r2SCAN run on amorphous In-Ga oxide (In:Ga = 1:1), Ga atom (neighbours O at 1.81, 1.87, 1.99 and 2.08 Å; H at 1.59 Å; nearest metal Ga at 3.04 Å; 1.58 Å from the defect) at an O vacancy holding one H (charge -1; as H on metal; the missing O was bonded to 3 In and 1 Ga; nearest metals Ga at 1.7 Å, In at 1.8 Å, In at 2.5 Å, Ga at 3.6 Å and Ga at 3.7 Å) (remark: not checked against measurements; a learned potential made the glass; metals trap two of the electrons, and in HSE06 such forms are almost never as stable as charge +1; without the cell's charged background, about 0.2 eV higher per unit of positive charge; with the core hole its sign may differ) finished: initial-state Ga 1s binding-energy shift (relative to its element's mean in the defect-free film) = 0.05 eV, initial-state Ga 1s binding-energy shift (relative to the same atom without the defect) = 0.25 eV
r2SCAN run on amorphous In-Ga-Zn-O (In:Ga:Zn = 1:3:2), Ga atom (bonded to 4 O; 2.87 Å from the defect) at interstitial H (charge +1; as a hydroxyl; nearest metals Zn at 2.4 Å, In at 2.5 Å, In at 2.8 Å, Ga at 2.9 Å and Zn at 2.9 Å) (remark: not checked against measurements; a learned potential made the glass; without the cell's charged background, about 0.2 eV higher per unit of positive charge; with the core hole its sign may differ) finished: initial-state Ga 1s binding-energy shift (relative to its element's mean in the defect-free film) = 0.47 eV, initial-state Ga 1s binding-energy shift (relative to the same atom without the defect) = 0.06 eV
r2SCAN run on a-InGaO (In:Ga = 3:1), Ga atom (bonded to 4 O; 3.49 Å from the defect) at an O vacancy (charge +2; the missing O was bonded to 3 In and 1 Ga; nearest metals In at 2.4 Å, In at 2.4 Å, In at 2.7 Å, Ga at 3.0 Å and Ga at 3.5 Å) (remark: not checked against measurements; a learned potential made the glass; includes a lasting rearrangement of the glass; without the cell's charged background, about 0.2 eV higher per unit of positive charge; with the core hole its sign may differ) finished: initial-state Ga 1s binding-energy shift (relative to its element's mean in the defect-free film) = -0.21 eV, initial-state Ga 1s binding-energy shift (relative to the same atom without the defect) = 0.04 eV
r2SCAN run on amorphous In-Ga-Zn oxide (In:Ga:Zn = 1:1:2), Ga atom (bonded to 4 O; 2.43 Å from the defect) at an O vacancy holding two H (charge +2; as one H on metal and a hydroxyl; the missing O was bonded to 1 In, 1 Ga and 2 Zn; nearest metals In at 2.0 Å, Zn at 2.2 Å, Zn at 2.4 Å, Ga at 2.6 Å and Zn at 3.5 Å) (remark: not checked against measurements; a learned potential made the glass; includes a lasting rearrangement of the glass; without the cell's charged background, about 0.2 eV higher per unit of positive charge; with the core hole its sign may differ) finished: initial-state Ga 1s binding-energy shift (relative to its element's mean in the defect-free film) = 0.17 eV, initial-state Ga 1s binding-energy shift (relative to the same atom without the defect) = 0.47 eV
r2SCAN run on a-GaZnO (Ga:Zn = 5:1), Ga atom (with a share of the trapped electrons; neighbours O at 1.95, 1.97, 1.99 and 2.17 Å; nearest metal Ga at 2.48 Å; 2.61 Å from the defect) at interstitial H (charge -1; as a hydroxyl; nearest metals Ga at 2.3 Å, Zn at 2.4 Å, Ga at 2.5 Å, Ga at 2.6 Å and Ga at 2.7 Å) (remark: not checked against measurements; a learned potential made the glass; metals trap two of the electrons, and in HSE06 such forms are almost never as stable as charge +1; includes a lasting rearrangement of the glass; without the cell's charged background, about 0.2 eV higher per unit of positive charge; with the core hole its sign may differ) finished: initial-state Ga 1s binding-energy shift (relative to its element's mean in the defect-free film) = 0.47 eV, initial-state Ga 1s binding-energy shift (relative to the same atom without the defect) = 0.27 eV
r2SCAN run on a-InGaO (In:Ga = 1:2), Ga atom (bonded to 4 O; 3.30 Å from the defect) (the lower in shift of 2 such) at an O vacancy (charge +2; the missing O was bonded to 4 Ga; nearest metals Ga at 2.1 Å, Ga at 2.1 Å, Ga at 2.1 Å, Ga at 2.2 Å and Ga at 3.3 Å) (remark: not checked against measurements; a learned potential made the glass; without the cell's charged background, about 0.2 eV higher per unit of positive charge; with the core hole its sign may differ) finished: initial-state Ga 1s binding-energy shift (relative to its element's mean in the defect-free film) = -0.30 eV, initial-state Ga 1s binding-energy shift (relative to the same atom without the defect) = -0.34 eV
r2SCAN run on amorphous In-Ga-Zn-O (In:Ga:Zn = 1:2:1), Ga atom (bonded to 4 O; 3.93 Å from the defect) at interstitial H (charge -1; as a hydroxyl; nearest metals Zn at 2.3 Å, Zn at 2.4 Å, Ga at 2.5 Å, In at 2.7 Å and In at 3.0 Å) (remark: not checked against measurements; a learned potential made the glass; metals trap two of the electrons, and in HSE06 such forms are almost never as stable as charge +1; without the cell's charged background, about 0.2 eV higher per unit of positive charge; with the core hole its sign may differ) finished: initial-state Ga 1s binding-energy shift (relative to its element's mean in the defect-free film) = 0.10 eV, initial-state Ga 1s binding-energy shift (relative to the same atom without the defect) = 0.00 eV
r2SCAN run on low-density amorphous structure of InGaZnO4 at 4.75 grams per cubic centimetre, Ga atom (bonded to 4 O; 4.00 Å from the defect) at an O vacancy (charge 0; the missing O was bonded to 3 In; nearest metals In at 1.8 Å, In at 1.9 Å, In at 2.3 Å, Ga at 3.2 Å and Zn at 3.6 Å) (remark: not checked against measurements; a learned potential made the glass; with the core hole its sign may differ) finished: initial-state Ga 1s binding-energy shift (relative to its element's mean in the defect-free film) = 0.20 eV, initial-state Ga 1s binding-energy shift (relative to the same atom without the defect) = 0.07 eV
r2SCAN run on amorphous In-Ga-Zn-O (In:Ga:Zn = 1:4:1), Ga atom (bonded to 4 O; 3.38 Å from the defect) at an O vacancy holding one H (charge +1; as H on metal; the missing O was bonded to 1 In and 2 Ga; nearest metals Zn at 2.0 Å, In at 2.3 Å, Ga at 2.7 Å, Ga at 3.1 Å and Ga at 3.4 Å) (remark: not checked against measurements; a learned potential made the glass; includes a lasting rearrangement of the glass; without the cell's charged background, about 0.2 eV higher per unit of positive charge; with the core hole its sign may differ) finished: initial-state Ga 1s binding-energy shift (relative to its element's mean in the defect-free film) = 0.30 eV, initial-state Ga 1s binding-energy shift (relative to the same atom without the defect) = 0.00 eV
r2SCAN run on a-GaZnO (Ga:Zn = 2:1), Ga atom (bonded to 4 O; 3.70 Å from the defect) at an O vacancy (charge 0; the missing O was bonded to 2 Ga and 2 Zn; nearest metals Ga at 1.4 Å, Ga at 1.6 Å, Zn at 2.1 Å, Zn at 2.6 Å and Ga at 3.4 Å) (remark: not checked against measurements; a learned potential made the glass; with the core hole its sign may differ) finished: initial-state Ga 1s binding-energy shift (relative to its element's mean in the defect-free film) = 0.04 eV, initial-state Ga 1s binding-energy shift (relative to the same atom without the defect) = 0.10 eV
r2SCAN run on amorphous In-Ga-Zn oxide (In:Ga:Zn = 2:1:2), Ga atom (with a share of the trapped electrons; neighbours O at 1.86, 1.90, 1.91 and 1.99 Å; nearest metal In at 2.65 Å; 2.7 Å from the defect) at interstitial H (charge -1; as a hydroxyl; nearest metals Zn at 2.3 Å, In at 2.5 Å, Zn at 2.5 Å, In at 2.6 Å and Ga at 2.7 Å) (remark: not checked against measurements; a learned potential made the glass; it may ionize in a larger cell; metals trap two of the electrons, and in HSE06 such forms are almost never as stable as charge +1; includes a lasting rearrangement of the glass; without the cell's charged background, about 0.2 eV higher per unit of positive charge; with the core hole its sign may differ) finished: initial-state Ga 1s binding-energy shift (relative to its element's mean in the defect-free film) = -0.10 eV, initial-state Ga 1s binding-energy shift (relative to the same atom without the defect) = 0.16 eV
r2SCAN run on non-crystalline Ga2O3, Ga atom (with a share of the trapped electrons; neighbours O at 1.87, 1.87 and 1.88 Å; nearest metal Ga at 2.38 Å; 4.71 Å from the defect) at interstitial H (charge -1; as a hydroxyl; nearest metals Ga at 2.4 Å, Ga at 2.4 Å, Ga at 2.8 Å, Ga at 3.0 Å and Ga at 3.3 Å) (remark: not checked against measurements; a learned potential made the glass; metals trap two of the electrons, and in HSE06 such forms are almost never as stable as charge +1; includes a lasting rearrangement of the glass; without the cell's charged background, about 0.2 eV higher per unit of positive charge; with the core hole its sign may differ) finished: initial-state Ga 1s binding-energy shift (relative to its element's mean in the defect-free film) = -0.27 eV, initial-state Ga 1s binding-energy shift (relative to the same atom without the defect) = 0.06 eV
r2SCAN run on a-InGaO (In:Ga = 1:5), Ga atom (bonded to 5 O; 2.83 Å from the defect) at interstitial H (charge -1; as H on metal; nearest metals Ga at 1.5 Å, Ga at 2.8 Å, Ga at 3.1 Å, Ga at 3.3 Å and In at 3.4 Å) (remark: not checked against measurements; a learned potential made the glass; usually not the lowest form at this charge; without the cell's charged background, about 0.2 eV higher per unit of positive charge; with the core hole its sign may differ) finished: initial-state Ga 1s binding-energy shift (relative to its element's mean in the defect-free film) = -0.04 eV, initial-state Ga 1s binding-energy shift (relative to the same atom without the defect) = 0.01 eV
r2SCAN run on amorphous In-Ga-Zn oxide (In:Ga:Zn = 2:1:1), Ga atom (bonded to 4 O; 3.93 Å from the defect) at interstitial H (charge -1; as H on metal; nearest metals Zn at 1.7 Å, In at 2.0 Å, Ga at 2.7 Å, In at 3.2 Å and In at 3.3 Å) (remark: not checked against measurements; a learned potential made the glass; usually not the lowest form at this charge; without the cell's charged background, about 0.2 eV higher per unit of positive charge; with the core hole its sign may differ) finished: initial-state Ga 1s binding-energy shift (relative to its element's mean in the defect-free film) = 0.14 eV, initial-state Ga 1s binding-energy shift (relative to the same atom without the defect) = -0.09 eV
r2SCAN run on amorphous In-Ga-Zn oxide (In:Ga:Zn = 3:1:1), Ga atom (bonded to 4 O; to 5 O without the defect; 3.98 Å from the defect) at an O vacancy (charge 0; the missing O was bonded to 2 In and 1 Zn; nearest metals In at 2.0 Å, Zn at 2.1 Å, In at 2.6 Å, In at 2.7 Å and Ga at 3.4 Å) (remark: not checked against measurements; a learned potential made the glass; it may ionize in a larger cell; with the core hole its sign may differ) finished: initial-state Ga 1s binding-energy shift (relative to its element's mean in the defect-free film) = 0.23 eV, initial-state Ga 1s binding-energy shift (relative to the same atom without the defect) = 0.11 eV
r2SCAN run on amorphous In-Ga-Zn-O (In:Ga:Zn = 10:1:1), Ga atom (bonded to 4 O; 3.60 Å from the defect) at an O vacancy (charge +2; the missing O was bonded to 3 In; nearest metals In at 2.3 Å, In at 2.5 Å, In at 3.0 Å, In at 3.2 Å and In at 3.5 Å) (remark: not checked against measurements; a learned potential made the glass; without the cell's charged background, about 0.2 eV higher per unit of positive charge; with the core hole its sign may differ) finished: initial-state Ga 1s binding-energy shift (relative to its element's mean in the defect-free film) = -0.08 eV, initial-state Ga 1s binding-energy shift (relative to the same atom without the defect) = 0.11 eV
r2SCAN run on amorphous Ga-Zn oxide (Ga:Zn = 1:2), Ga atom (neighbours O at 1.80, 1.85, 1.85 and 1.87 Å; nearest metal Ga at 2.93 Å; 3.14 Å from the defect) at interstitial H (charge +1; as a hydroxyl; nearest metals Zn at 2.3 Å, Ga at 2.4 Å, Ga at 2.8 Å, Zn at 3.0 Å and Zn at 3.1 Å) (remark: not checked against measurements; a learned potential made the glass; includes a lasting rearrangement of the glass; without the cell's charged background, about 0.2 eV higher per unit of positive charge; with the core hole its sign may differ) finished: initial-state Ga 1s binding-energy shift (relative to its element's mean in the defect-free film) = -0.06 eV, initial-state Ga 1s binding-energy shift (relative to the same atom without the defect) = 0.41 eV
r2SCAN run on amorphous In-Ga-Zn-O (In:Ga:Zn = 2:3:1), Ga atom (neighbours O at 1.84, 1.90 and 1.91 Å; H at 1.53 Å; nearest metal Ga at 2.87 Å; 1.53 Å from the defect) at an O vacancy holding one H (charge -1; as H on metal; the missing O was bonded to 1 In, 2 Ga and 1 Zn; nearest metals Zn at 1.5 Å, Ga at 1.8 Å, Ga at 2.1 Å, Zn at 2.6 Å and In at 3.6 Å) (remark: not checked against measurements; a learned potential made the glass; metals trap two of the electrons, and in HSE06 such forms are almost never as stable as charge +1; without the cell's charged background, about 0.2 eV higher per unit of positive charge; with the core hole its sign may differ) finished: initial-state Ga 1s binding-energy shift (relative to its element's mean in the defect-free film) = 0.17 eV, initial-state Ga 1s binding-energy shift (relative to the same atom without the defect) = 0.14 eV
r2SCAN run on amorphous In-Ga-Zn-O (In:Ga:Zn = 4:2:3), Ga atom (bonded to 5 O; 3.77 Å from the defect) at an O vacancy holding one H (charge +1; as H on metal; the missing O was bonded to 3 In; nearest metals In at 2.1 Å, In at 2.2 Å, In at 2.4 Å, In at 3.1 Å and In at 3.2 Å) (remark: not checked against measurements; a learned potential made the glass; without the cell's charged background, about 0.2 eV higher per unit of positive charge; with the core hole its sign may differ) finished: initial-state Ga 1s binding-energy shift (relative to its element's mean in the defect-free film) = 0.12 eV, initial-state Ga 1s binding-energy shift (relative to the same atom without the defect) = 0.04 eV
r2SCAN run on amorphous In-Ga-Zn-O (In:Ga:Zn = 3:2:1), Ga atom (bonded to 4 O; 3.95 Å from the defect) at interstitial H (charge -1; as a hydroxyl; nearest metals Zn at 2.5 Å, Ga at 2.5 Å, In at 2.7 Å, In at 2.8 Å and Ga at 3.0 Å) (remark: not checked against measurements; a learned potential made the glass; metals trap two of the electrons, and in HSE06 such forms are almost never as stable as charge +1; without the cell's charged background, about 0.2 eV higher per unit of positive charge; with the core hole its sign may differ) finished: initial-state Ga 1s binding-energy shift (relative to its element's mean in the defect-free film) = -0.23 eV, initial-state Ga 1s binding-energy shift (relative to the same atom without the defect) = -0.28 eV
r2SCAN run on amorphous In-Ga-Zn-O (In:Ga:Zn = 3:1:2), Ga atom (neighbours O at 1.87, 1.90, 1.93, 1.95 and 2.11 Å; nearest metal Zn at 3.03 Å), defect-free, quenched sample 1 (remark: not checked against measurements; a learned potential made the glass) finished: initial-state Ga 1s binding-energy shift (relative to its element's mean in the defect-free film) = -0.19 eV
r2SCAN run on amorphous In-Ga-Zn-O (In:Ga:Zn = 1:3:6), Ga atom (bonded to 5 O; to 4 O without the defect; 2.81 Å from the defect) at interstitial H (charge -1; as a hydroxyl; nearest metals Zn at 2.4 Å, Zn at 2.5 Å, Ga at 2.8 Å, Ga at 2.9 Å and Zn at 2.9 Å) (remark: not checked against measurements; a learned potential made the glass; it may ionize in a larger cell; metals trap two of the electrons, and in HSE06 such forms are almost never as stable as charge +1; without the cell's charged background, about 0.2 eV higher per unit of positive charge; with the core hole its sign may differ) finished: initial-state Ga 1s binding-energy shift (relative to its element's mean in the defect-free film) = -0.11 eV, initial-state Ga 1s binding-energy shift (relative to the same atom without the defect) = -0.08 eV
r2SCAN run on amorphous In-Ga-Zn-O (In:Ga:Zn = 1:1:4), Ga atom (bonded to 4 O; 3.06 Å from the defect) at interstitial H (charge +1; as a hydroxyl; nearest metals Ga at 2.5 Å, Zn at 2.5 Å, Zn at 2.5 Å, Zn at 2.6 Å and Zn at 2.9 Å) (remark: not checked against measurements; a learned potential made the glass; without the cell's charged background, about 0.2 eV higher per unit of positive charge; with the core hole its sign may differ) finished: initial-state Ga 1s binding-energy shift (relative to its element's mean in the defect-free film) = 0.26 eV, initial-state Ga 1s binding-energy shift (relative to the same atom without the defect) = 0.19 eV